First-principles data

| Crystal | Symmetry | Case | Method | WF [eV] |
|---|---|---|---|---|
| Sr₂GaN (101) | Pnma, orthorhombic | - | r2SCAN meta-GGA | 2.78 |
| InTe₂ (021) | Cmcm, orthorhombic | - | r2SCAN+rVV10 | 5.23 |
| Sc₆TcPd₅ (132) | Cmmm, orthorhombic | - | DFT (PBEsol) | 3.86 |
| Zr₂CSe MAX phase (101̄0) | - | - | DFT (PBEsol) | 3.56 |
| Zr4C3N | R-3m | (01-18) surface | r2SCAN meta-GGA | 3.27 |
| G-phase MnAl₁₂ (211) | - | - | r2SCAN meta-GGA | 4.23 |
| Ag₃Au₇ (100) | C2/m, monoclinic | - | r2SCAN meta-GGA | 4.69 |
| Ti₆Ge₅ (101) | Ibam, orthorhombic | - | DFT-LDA | 4.29 |
| LiCa₂Pd₃ (112̄3) | R3̄m, rhombohedral | - | r2SCAN meta-GGA | 3.25 |
| NiCuAl | P-3m1 | (01-12) surface, no spin | r2SCAN meta-GGA | 4.82 |
| Hf3Zr2Ge3 | P63/mcm | (10-12) surface | r2SCAN meta-GGA | 3.90 |
| Ni₃Ir₂ (011) | C2/m, monoclinic | - | r2SCAN meta-GGA | 4.87 |
| PbInTe₂ (011̄5) | R3̄m, rhombohedral | - | r2SCAN+rVV10 | 4.32 |
| V₈NH₂ (100) | C2/m, monoclinic | - | r2SCAN meta-GGA | 4.33 |
| LuScRu₂ (110) | Fm3̄m, cubic | - | DFT (PBEsol) | 4.07 |
| hexagonal MnSb (112̄4) | - | - | r2SCAN meta-GGA | 4.37 |